Calculations on an ordered monolayer of the thiol C8H18S (R-SH → RS* + ½ H2, R = octyl) on clean Co(0001) (4.76 molecules per nm², 1 per cell) with optB88-vdW on rev-vdW-DF2 geometries (remark: not checked against measurements; uncertain by about 0.2 μB) yield a change in spin moment of the ferromagnetic slab upon adsorption of -0.7 μB per molecule.